First-principles data

[r2SCAN+D4] monoclinic Hf3ZrCl4 in Pm: magnetic moment = 0.0 μB per atom
[r2SCAN+U] monoclinic Li3Ni4SbO8 in C2/m: magnetic moment = 0.2 μB per atom